Dy2CeTl3S6 (space group C2/m, #12) / r2SCAN+rVV10 / d_NN(Dy–S) 2.74 Å / d_NN(Ce–S) 2.84 Å / d_NN(Tl–S) 3.18 Å
SnZn2Zr (space group P4/mmm, #123) / DFT-r2SCAN / shortest Zn–Zn bond length 2.95 Å / d_NN(Zr–Sn) 2.95 Å